Computed values

We ran harmonic transition-state theory on rev-vdW-DF2 on the reaction CCHCH2CCCH2CH2CHO* → CCHCH2CCCH2CH2CO* + H* on Ru(0001) (remark: this method missed its lab check on barriers) and found that its log10 of the forward rate constant in s⁻¹ at 200 °C is 12.1, its log10 of the forward rate constant in s⁻¹ at 300 °C is 12.4, its log10 of the forward rate constant in s⁻¹ at 400 °C is 12.6 and its log10 of the site-normalized backward rate constant in s⁻¹ at unit coverages, 300 °C is 6.9.
When SiH2OH* → SiHOH* + H* on Mo(321) is calculated with harmonic transition-state theory on optB88-vdW//rev-vdW-DF2 (remark: the same calculation in rev-vdW-DF2 missed its lab check on barriers), the log10 of the forward rate constant in s⁻¹ at 200 °C is 12.7, the log10 of the forward rate constant in s⁻¹ at 300 °C is 12.8, the log10 of the forward rate constant in s⁻¹ at 400 °C is 12.9 and the log10 of the site-normalized backward rate constant in s⁻¹ at unit coverages, 300 °C is 8.9.